Calculated properties

r2SCAN+rVV10 gives a (1 0 0)-oriented surface of MnP-type NiGe (10.6 Å slab) a work function of 4.77 eV.

PBE gives gold on the palladium site (site 1 of 2) in tetragonal NaPd<sub>3</sub> [I4/mmm] (1-in-24 replacement) (remark: doubtful: it includes the strain energy of another functional's geometry) a substitution energy of -0.47 eV.